Simulation summary

When La$_6$SbP$_3$S$_2$ (C2/m, no. 12) is calculated with r2SCAN+rVV10, the mean Bader charge (La) is 1.65 e, the mean Bader charge (Sb) is -1.58 e, the mean Bader charge (P) is -1.81 e and the mean Bader charge (S) is -1.46 e. When CsAgTcF$_6$ (P$\bar{3}$1c, no. 163) is calculated with r2SCAN, the mean Bader charge (Cs) is 0.96 e, the mean Bader charge (Ag) is 0.81 e, the mean Bader charge (Tc) is 2.41 e and the mean Bader charge (F) is -0.70 e. When Rb$_3$KMo$_2$O$_8$ (P$\bar{3}$m1, no. 164) is calculated with r2SCAN, the mean Bader charge (Rb) is 0.89 e, the mean Bader charge (K) is 0.87 e, the mean Bader charge (Mo) is 2.66 e and the mean Bader charge (O) is -1.11 e. When Ba$_3$Pd$_4$Cu$_4$ (I$\bar{4}$3m, no. 217) is calculated with r2SCAN, the mean Bader charge (Ba) is 1.23 e, the mean Bader charge (Pd) is -0.64 e and the mean Bader charge (Cu) is -0.28 e. When Sr$_3$La$_4$O$_9$ (Cc, no. 9) is calculated with r2SCAN, the mean Bader charge (Sr) is 1.57 e, the mean Bader charge (La) is 2.04 e and the mean Bader charge (O) is -1.43 e. When La$_5$RuSi$_2$ (Pbam, no. 55) is calculated with r2SCAN, the mean Bader charge (La) is 1.14 e, the mean Bader charge (Ru) is -1.90 e and the mean Bader charge (Si) is -1.91 e. When Li8Bi2PdO10 (C2/m) is calculated with r2SCAN, the mean Bader charge (Li) is 0.90 e, the mean Bader charge (Bi) is 2.55 e, the mean Bader charge (Pd) is 0.76 e and the mean Bader charge (O) is -1.31 e. We ran r2SCAN on Ba$_3$Mg$_3$Ag$_8$ (Immm, no. 71) and found that its mean Bader charge (Ba) is 1.22 e, its mean Bader charge (Mg) is 1.12 e and its mean Bader charge (Ag) is -0.88 e. When Rh$_2$Pt$_9$Zn (P4/mmm, no. 123) is calculated with r2SCAN, the mean Bader charge (Rh) is 0.28 e, the mean Bader charge (Pt) is -0.15 e and the mean Bader charge (Zn) is 0.81 e. When Pu$_2$SbTe (P4/mmm, no. 123) is calculated with r2SCAN+rVV10, the mean Bader charge (Pu) is 1.38 e, the mean Bader charge (Sb) is -1.48 e and the mean Bader charge (Te) is -1.27 e. We ran r2SCAN+rVV10 on W3MoSe4S4 (P3m1) and found that its mean Bader charge (W) is 1.26 e, its mean Bader charge (Mo) is 1.33 e, its mean Bader charge (Se) is -0.57 e and its mean Bader charge (S) is -0.71 e. When Ca2RhPt3Sb4 (P-4m2) is calculated with r2SCAN, the mean Bader charge (Ca) is 1.48 e, the mean Bader charge (Rh) is -0.64 e, the mean Bader charge (Pt) is -1.16 e and the mean Bader charge (Sb) is 0.29 e. We ran r2SCAN on ScCuZn3 (P21/m) and found that its mean Bader charge (Sc) is 1.55 e, its mean Bader charge (Cu) is -0.86 e and its mean Bader charge (Zn) is -0.23 e. When Tl2In2SnCl6 (C2/m) is calculated with r2SCAN+rVV10, the mean Bader charge (Tl) is 0.74 e, the mean Bader charge (In) is 0.77 e, the mean Bader charge (Sn) is 1.33 e and the mean Bader charge (Cl) is -0.72 e. When Y4IrGa3 (Pmm2) is calculated with r2SCAN, the mean Bader charge (Y) is 1.59 e, the mean Bader charge (Ir) is -2.27 e and the mean Bader charge (Ga) is -1.36 e. When NiPt$_6$Sb (Fmmm, no. 69) is calculated with r2SCAN, the mean Bader charge (Ni) is 0.41 e, the mean Bader charge (Pt) is -0.24 e and the mean Bader charge (Sb) is 1.02 e. We ran r2SCAN on Sc$_3$GaB$_4$ (Pmmm, no. 47) and found that its mean Bader charge (Sc) is 1.53 e, its mean Bader charge (Ga) is -0.91 e and its mean Bader charge (B) is -0.92 e. When SrCu$_5$Ge$_2$ (Immm, no. 71) is calculated with r2SCAN, the mean Bader charge (Sr) is 1.37 e, the mean Bader charge (Cu) is -0.11 e and the mean Bader charge (Ge) is -0.40 e. We ran r2SCAN+rVV10 on Cs$_4$(O$_2$)F$_3$ (C2/c, no. 15) and found that its mean Bader charge (Cs) is 0.88 e, its mean Bader charge (O) is -0.44 e and its mean Bader charge (F) is -0.88 e. When Mg2S6Tl3U (No. 12) is calculated with r2SCAN, the mean Bader charge (Tl) is 0.61 e, the mean Bader charge (Mg) is 1.71 e, the mean Bader charge (U) is 2.18 e and the mean Bader charge (S) is -1.24 e. When Y$_2$Cr$_4$Si$_3$C$_3$ (C2/c, no. 15) is calculated with r2SCAN, the mean Bader charge (Y) is 1.67 e, the mean Bader charge (Cr) is 1.01 e, the mean Bader charge (Si) is -0.82 e and the mean Bader charge (C) is -1.63 e. When Sr$_4$Te$_3$I$_2$ (C2/m, no. 12) is calculated with r2SCAN+rVV10, the mean Bader charge (Sr) is 1.50 e, the mean Bader charge (Te) is -1.46 e and the mean Bader charge (I) is -0.80 e. We ran r2SCAN on Na$_2$UPuN$_4$ (P2/m, no. 10) and found that its mean Bader charge (Na) is 0.84 e, its mean Bader charge (U) is 2.45 e, its mean Bader charge (Pu) is 2.02 e and its mean Bader charge (N) is -1.54 e. When BaCuAg (I-4m2) is calculated with r2SCAN, the mean Bader charge (Ba) is 1.24 e, the mean Bader charge (Cu) is -0.52 e and the mean Bader charge (Ag) is -0.72 e.